formula, space group, case, theory, remark, result
tetragonal Sn3Sb2As (100) surface, I4/mmm, slab thickness = 8.5 Å, r2SCAN+SOC, -, DOS within ~0.2 eV of E_F 0.475 states/eV per atom
monoclinic cobalt platinum selenide (CoPtSe4), C2/m, "nanosheet, 1 monolayer", rev-vdW-DF2, -, DOS within ~0.2 eV of E_F 0.798 states/eV per atom
orthorhombic La-Au compound LaAu (001) surface, Pnma, slab thickness = 5.9 Å, HSE06, -, DOS within ~0.2 eV of E_F 1.093 states/eV per atom
La-Ag-Zn compound LaAg2Zn2, -, "slab cut parallel to the (100) plane, ~8 Å thick, indexed on the ordered crystal's axes", HISS, -, DOS within ~0.2 eV of E_F 0.446 states/eV per atom
rhombohedral Au-Ag compound Au7Ag6 (10-11) surface, R-3m, slab thickness = 4.6 Å, r2SCAN, "doubtful: the k-mesh, or the interpolation on it, may be too coarse", DOS within ~0.2 eV of E_F 0.234 states/eV per atom
tetragonal palladium indium germanide (Pd7InGe2), I4/mmm, -, PBEsol, -, DOS within ~0.2 eV of E_F 0.297 states/eV per atom; isotropic shear modulus μ (Hill approximation) 53.83 GPa; E_VRH 145.9 GPa; single-crystal elastic constant C11 224.8 GPa; single-crystal elastic constant C12 149.5 GPa; single-crystal elastic constant C13 132.1 GPa
tetragonal strontium iron boride (SrFeB), P4/nmm, "(100) surface plane, slab thickness = 9.2 Å", HSEsol, -, DOS within ~0.2 eV of E_F 0.337 states/eV per atom; spin polarization P close to the Fermi level 2.13 %; maximum spin magnetic moment on a single atom 2.272 Bohr magnetons
rhombohedral yttrium zirconium phosphide (YZrP2), R-3m, "(10-10) surface plane, slab thickness = 8.8 Å", rev-vdW-DF2, -, DOS within ~0.2 eV of E_F 0.512 states/eV per atom